Simulation summary

Mg3Pb3Cu4In4 (space group C2/m, monoclinic), C2/m-type order, 75% pairs of dissimilar atoms by PET-OMAD-S (machine-learned potential) => ΔE relative to the C2/m ordered structure (100% unlike pairs) 3.741 meV per atom